Calculated properties

compound, space group, case, functional, remark, result
monoclinic Y2PbTe4, C2/m, "(001)-oriented surface, thickness t = 6.8 Å", BEEF-vdW, doubtful: it includes the strain energy of another functional's geometry, surface energy γ 0.57 J m-2
rhombohedral Ca2Pt3Sn, R-3m, "Fe atom occupying a Pt lattice site (Fe_Pt), on 1 of 12 sublattice sites", DFT-r2SCAN, doubtful: it includes the strain energy of another functional's geometry, ΔE_sub 1.69 eV
AgTlS, Pnma, "(010) surface, 8.7 Å film", DFT (LDA), -, theoretical band gap 1.20 eV
trigonal HfCo2P2, P-3m1, "(11-20)-oriented surface, thickness t = 12.7 Å", PET-OMat-S (machine-learned potential), -, surface energy γ 1.81 J m-2
VMnAl2, P4/mmm, -, OFR2, -, D(E) averaged from about 0.4 eV below to about 0.4 eV above EF 0.661 states/eV per atom; near-EF spin polarization -3.01 %; maximum atom-resolved spin moment 2.517 Bohr magnetons
EuCoO3, Pnma, "(100) surface, 10.6 Å film", DFT-HSE06, doubtful, EA 4.75 eV
beta-ZnMoO4, -, "(110)-oriented surface, thickness t = 3.6 Å", DFT-r2SCAN, -, EA 4.25 eV
tetragonal AuCu2, I41/amd, "(001)-oriented surface, thickness t = 17.2 Å", DFT-r2SCAN, -, surface energy γ 1.22 J m-2
Sc3Pt2Ag3, P-62m, -, r2SCAN-L, -, atomic volume 19.1 Å^3/atom
tetragonal NiAg8, I4/mmm, "neutral H at an interstitial site (H_i), 27-atom simulation cell, with respect to the elemental phases", rMS-RPBEl, doubtful: it includes the strain energy of another functional's geometry, defect formation energy 0.34 eV
cubic Co3Ni, Pm-3m, "(111)-oriented surface, thickness t = 8.0 Å", DFT-PBEsol, -, nearest-neighbor distance averaged over all atoms 2.395 Å; separation of the film's two opposite outermost atomic planes 5.976 Å; shortest interatomic contact 2.384 Å
TaTiW2Mo2, I4/mmm, -, DFT-PBEsol, -, ΔHf -0.13 eV atom⁻¹
monoclinic MoNiB2, P21/m, "(010)-oriented surface, thickness t = 9.1 Å", r2SCAN+rVV10, -, surface energy γ 3.54 J m-2
tetragonal SrRuSb2, P4/nmm, "(100)-oriented surface, thickness t = 6.5 Å", DFT-r2SCAN, -, surface energy γ 0.99 J m-2
PdAg2, Pnma, -, DFT-r2SCAN, -, a-axis lattice constant 7.747 Å; cell parameter along the b axis 2.804 Å; c-axis lattice parameter 9.186 Å; mass per unit volume 10.72 g/cc; nearest-neighbor distance averaged over all atoms 2.770 Å; shortest interatomic contact 2.763 Å
InGa3Se3S, Pm, -, PET-OMat-S+D3(BJ) (machine-learned potential), -, modulus of rigidity (Hill average) 17.79 GPa; polycrystalline Young's modulus (Hill) 44.81 GPa; Poisson's ratio (Voigt–Reuss–Hill average) 0.259
tetragonal Ti5Rh3, P4/mmm, "Hf atom occupying a Ti lattice site (Hf_Ti) (site 1 of 3), on 1 of 20 sublattice sites", DFT-r2SCAN, -, D(E) averaged from about 0.4 eV below to about 0.4 eV above EF 0.761 states/eV per atom
monoclinic InGa3P3Sb, Pm, "Cd atom occupying an In lattice site (Cd_In), on 1 of 4 sublattice sites", DFT-HSE06, doubtful, ΔE_sub 0.93 eV
CaNi4Al8, C2/m, "neutral Ni vacancy, 26-atom cell, from the pure elements", DFT-HSE06, doubtful: it includes the strain energy of another functional's geometry, defect formation energy 2.33 eV
tetragonal HfTiCoIn, P4mm, -, DFT-PBEsol, without LO-TO splitting, ω_max(Γ) 210 cm-1
rhombohedral Cs5AuAs2, R-3m, "(11-20)-oriented surface, thickness t = 15.3 Å", DFT-PBEsol, -, surface energy γ 0.27 J m-2
delafossite PtCoO2, -, -, AM05+SOC, -, D(E) averaged from about 0.4 eV below to about 0.4 eV above EF 0.311 states/eV per atom
monoclinic InBiTe2, Cm, -, MACE-MPA-0 (machine-learned potential), -, incompressibility 26 GPa
Pd8Cu3, C2/m, "(100) surface, 8.3 Å film", DFT-PBEsol, -, surface energy γ 2.01 J m-2